alpha-selenium(IV) oxide, -3.6% uniaxial strain along [100]; HSE06+D3(BJ); optical absorption threshold at 10 per micron 5.419 eV; reflectance R at λ = 589 nm 11.50 %; real refractive index (589 nm) 2.026; imaginary part of the refractive index at 589 nm 0.000; real refractive index (193 nm) 2.762; imaginary part of the refractive index at 193 nm 1.158; vs lab value: unstrained SeO2 (P42/mbc): refractive index 1.76 (at 589 nm)
strontia in P6₃/mmc, -2% biaxial strain in the (11-20) plane; HSE; optical absorption threshold at 10 per micron 5.420 eV; reflectance R at λ = 589 nm 9.076 %; real refractive index (589 nm) 1.862; imaginary part of the refractive index at 589 nm 0.000; real refractive index (193 nm) 2.246; imaginary part of the refractive index at 193 nm 0.315; vs lab value: unstrained SrO (rock-salt, Fm-3m): refractive index 1.87 (at 589 nm)
zinc blende magnesium telluride; TASK; optical absorption threshold at 10 per micron 5.482 eV; reflectance R at λ = 589 nm 12.02 %; real refractive index (589 nm) 2.062; imaginary part of the refractive index at 589 nm 0.000; real refractive index (193 nm) 3.288; imaginary part of the refractive index at 193 nm 2.167
Be₂STe₃Zn₂ in Pmm2, at 0.5 GPa; HSE; optical absorption threshold at 10 per micron 3.788 eV; reflectance R at λ = 589 nm 20.79 %; real refractive index (589 nm) 2.676; imaginary part of the refractive index at 589 nm 0.000; real refractive index (193 nm) 2.610; imaginary part of the refractive index at 193 nm 2.782
CdSSeSn in P6₃mc; r²SCAN+rVV10; optical absorption threshold at 10 per micron 1.756 eV; reflectance R at λ = 589 nm 26.89 %; real refractive index (589 nm) 2.948; imaginary part of the refractive index at 589 nm 0.737; real refractive index (193 nm) 1.966; imaginary part of the refractive index at 193 nm 1.811
Al₂Mg₂O₅ in P6₃/mmc; HSE; optical absorption threshold at 10 per micron 6.188 eV; reflectance R at λ = 589 nm 6.237 %; real refractive index (589 nm) 1.666; imaginary part of the refractive index at 589 nm 0.000; real refractive index (193 nm) 1.905; imaginary part of the refractive index at 193 nm 0.185
Zn2Cd2S2SeTe in C2; PBE0; optical absorption threshold at 10 per micron 3.928 eV; reflectance R at λ = 589 nm 17.94 %; real refractive index (589 nm) 2.470; imaginary part of the refractive index at 589 nm 0.000; real refractive index (193 nm) 2.969; imaginary part of the refractive index at 193 nm 1.625
Al₃As₂GaNP in Cm; r²SCAN; optical absorption threshold at 10 per micron 2.751 eV; reflectance R at λ = 589 nm 28.47 %; real refractive index (589 nm) 3.284; imaginary part of the refractive index at 589 nm 0.103; real refractive index (193 nm) 1.988; imaginary part of the refractive index at 193 nm 2.486
BIT in I4/mmm, at 7.5 GPa; LAK; optical absorption threshold at 10 per micron 3.859 eV; reflectance R at λ = 589 nm 20.82 %; real refractive index (589 nm) 2.678; imaginary part of the refractive index at 589 nm 0.000; real refractive index (193 nm) 2.575; imaginary part of the refractive index at 193 nm 1.849; vs lab value: Bi4Ti3O12 (phase not stated) at ambient pressure: refractive index 2.59 (single crystal)
YSc3InN5 in Imm2; r²SCAN; optical absorption threshold at 10 per micron 2.202 eV; reflectance R at λ = 589 nm 31.75 %; real refractive index (589 nm) 3.549; imaginary part of the refractive index at 589 nm 0.326; real refractive index (193 nm) 2.598; imaginary part of the refractive index at 193 nm 1.662
MoO3-II in P21/m, -1.5% biaxial strain in the (001) plane; MS-B86bl; optical absorption threshold at 10 per micron 3.192 eV; reflectance R at λ = 589 nm 21.73 %; real refractive index (589 nm) 2.746; imaginary part of the refractive index at 589 nm 0.000; real refractive index (193 nm) 1.578; imaginary part of the refractive index at 193 nm 1.262; vs lab value: unstrained MoO3 (Pnma): refractive index 2.3
hexagonal barium difluoride, at 8 GPa; HSE; optical absorption threshold at 10 per micron 9.220 eV; reflectance R at λ = 589 nm 5.617 %; real refractive index (589 nm) 1.621; imaginary part of the refractive index at 589 nm 0.000; real refractive index (193 nm) 1.729; imaginary part of the refractive index at 193 nm 0.000; vs lab value: BaF2 (Fm-3m) at ambient pressure: refractive index 1.5 (rounded value)